## Cs2Cu2PuO6 (C2/m)
r2SCAN+U results
Bader partial charge averaged over Cs sites: 0.86 e
Bader partial charge averaged over Cu sites: 0.95 e
Bader partial charge averaged over Pu sites: 2.71 e
Bader partial charge averaged over O sites: -1.05 e

## SrMg6Sn6 (Immm)
r²SCAN results
Bader partial charge averaged over Sr sites: 1.33 e
Bader partial charge averaged over Mg sites: 1.49 e
Bader partial charge averaged over Sn sites: -1.71 e

## Ni5(Se2O5)2(HSeO3)2Cl4 (C2/c)
r2SCAN+U results
Bader partial charge averaged over Ni sites: 1.35 e
Bader partial charge averaged over H sites: 0.64 e
Bader partial charge averaged over Se sites: 2.10 e
Bader partial charge averaged over Cl sites: -0.65 e
Bader partial charge averaged over O sites: -1.13 e

## K3Ba2PaO6 (C2/m)
r²SCAN results
Bader partial charge averaged over K sites: 0.82 e
Bader partial charge averaged over Ba sites: 1.51 e
Bader partial charge averaged over Pa sites: 2.83 e
Bader partial charge averaged over O sites: -1.38 e

## RbYHgTe3 (Cmcm)
r2SCAN+rVV10 results
Bader partial charge averaged over Rb sites: 0.80 e
Bader partial charge averaged over Y sites: 1.88 e
Bader partial charge averaged over Hg sites: 0.00 e
Bader partial charge averaged over Te sites: -0.90 e

## MnNiRh14 (P4/mmm)
r²SCAN results
Bader partial charge averaged over Mn sites: 0.90 e
Bader partial charge averaged over Ni sites: 0.27 e
Bader partial charge averaged over Rh sites: -0.08 e

## SrPt2Ga4 (Pnma)
r²SCAN results
Bader partial charge averaged over Sr sites: 1.33 e
Bader partial charge averaged over Pt sites: -1.40 e
Bader partial charge averaged over Ga sites: 0.37 e

## AuClF2 (Pnna)
r2SCAN+rVV10 results
Bader partial charge averaged over Au sites: 1.24 e
Bader partial charge averaged over Cl sites: -0.13 e
Bader partial charge averaged over F sites: -0.56 e

## MnCoGa2 (I4/mmm)
r²SCAN results
Bader partial charge averaged over Mn sites: 0.48 e
Bader partial charge averaged over Co sites: -0.26 e
Bader partial charge averaged over Ga sites: -0.11 e

## Mg5Au4Ga (P4/mmm)
r²SCAN results
Bader partial charge averaged over Mg sites: 1.61 e
Bader partial charge averaged over Au sites: -1.69 e
Bader partial charge averaged over Ga sites: -1.29 e

## BaAu2(SO4)4 (C2/m)
r²SCAN results
Bader partial charge averaged over Ba sites: 1.79 e
Bader partial charge averaged over Au sites: 1.32 e
Bader partial charge averaged over S sites: 4.04 e
Bader partial charge averaged over O sites: -1.29 e

## CsLu5Se8 (C2/m)
r2SCAN+rVV10 results
Bader partial charge averaged over Cs sites: 0.84 e
Bader partial charge averaged over Lu sites: 1.90 e
Bader partial charge averaged over Se sites: -1.29 e